Within rev-vdW-DF2, a 2D slab of tetragonal I1 O1 Pu1 [#129] (2 ML) (remark: doubtful) is found to have a density of states within about 0.2 eV of the Fermi level of 2.047 states/eV per atom and a spin polarisation near the Fermi level of 100 %.

Within DFT-r2SCAN, a (11-20)-oriented hexagonal Cu1 Nb1 Pt1 surface [#187] (8.6 Å thick layer) is found to have a density of states within about 0.2 eV of the Fermi level of 0.828 states/eV per atom.

a (110)-oriented cubic Al1 Au2 surface [#225] (12.7 Å thick layer) was studied in HSE03 (remark: doubtful), where its density of states within about 0.2 eV of the Fermi level equals 0.397 states/eV per atom.

The (110) surface of TaAu5 [C2/m] (5.6 Å film) was studied in DFT-r2SCAN, where its density of states within about 0.2 eV of the Fermi level equals 0.394 states/eV per atom.